First-principles data

Crystal  System  Method  Remark  Result
dimerized Si0.5Ge0.5(100)-(2×1) with all dimer atoms singly capped by hydrogen  etch step (*Ge)(*Si)(*SiH)GeH + H2O2(g) → (*Ge)(*Si)GeH(OH) + *SiH(OH) (H2O2 breaking the Ge-Si dimer bond), at the Ge that starts bonded to H at 1.54, Si at 2.40, Si at 2.46 and Ge at 2.44 Å, whose 2.46 Å bond breaks, 1.22 nm² cell  r2SCAN+rVV10  its k-points omit Γ, so the gap may be too wide; one random arrangement of the alloy  position of the slab's highest filled level prior to reaction, with the vacuum level set to zero -5.06 eV; slab conduction band minimum (CBM) including surface states, relative to vacuum, before reaction -3.38 eV; slab HOMO energy vs. vacuum after reaction, with any gas-phase product removed -5.06 eV; vacuum-referenced energy of the slab's lowest unoccupied state after reaction and desorption of any volatile product -3.35 eV
Si(100)-(2×1), with one F on each dimer atom  etch step (*Ge)2(*GeF)SiF + F2(g) → (*Ge)(*GeF)SiF2 + *GeF (F2 breaking the Si-Ge back bond; Ge in place of three of the site's Si neighbours), 1.18 nm² cell  r2SCAN+rVV10  its k-points omit Γ, so the gap may be too wide  position of the slab's highest filled level prior to reaction, with the vacuum level set to zero -6.84 eV; slab conduction band minimum (CBM) including surface states, relative to vacuum, before reaction -5.39 eV; slab HOMO energy vs. vacuum after reaction, with any gas-phase product removed -7.05 eV; vacuum-referenced energy of the slab's lowest unoccupied state after reaction and desorption of any volatile product -5.43 eV
α-cristobalite SiO2(101) with a single-silanol density of 4.9 nm⁻²  reaction Ga-O-H* + SiCl4 → Ga-O-SiCl3* + HCl (next cycle's ligand exchange; following O-H* + GaMe3 → O-GaMe2* + CH4 and then O-GaMe2* + H2O → O-GaMe(OH)* + CH4 and then O-GaMe(OH)* + H2O → O-Ga(OH)2* + CH4; the grafted Ga is bonded to one O and one OH of the surface), 1.63 nm² cell  r2SCAN+rVV10  the starting surface has a lower form  ε_HOMO of the starting slab relative to the vacuum level -7.76 eV; lowest unoccupied orbital energy of the unreacted slab on the vacuum scale -1.70 eV; energy of the slab's highest occupied state with respect to vacuum after reaction and desorption of any gaseous byproduct -8.11 eV; E_LUMO − E_vac of the slab after reaction, with any gaseous byproduct removed -1.86 eV
β-Si3N4(0001) surface with 6.0 NH2/nm² and 6.0 NH/nm²  reaction N-H* + InEt3 → N-InEt2* + C2H6 (first ligand exchange), 1.50 nm² cell  r2SCAN+rVV10  -  ε_HOMO of the starting slab relative to the vacuum level -4.24 eV; lowest unoccupied orbital energy of the unreacted slab on the vacuum scale -0.54 eV; Δμ⊥ per cell (TS minus unreacted surface, positive toward vacuum) -0.19 e Å
hydroxylated α-Al2O3(0001) with surface densities of 5.1 nm⁻² terminal OH and 5.1 nm⁻² bridging OH  etch step *Al + *OH + HCl(g) → *Al-Cl + H2O(g) (HCl turning OH into H2O), 1.37 nm² cell  r2SCAN+rVV10  -  position of the slab's highest filled level prior to reaction, with the vacuum level set to zero -7.48 eV; slab conduction band minimum (CBM) including surface states, relative to vacuum, before reaction -1.76 eV; slab HOMO energy vs. vacuum after reaction, with any gas-phase product removed -7.71 eV; vacuum-referenced energy of the slab's lowest unoccupied state after reaction and desorption of any volatile product -1.97 eV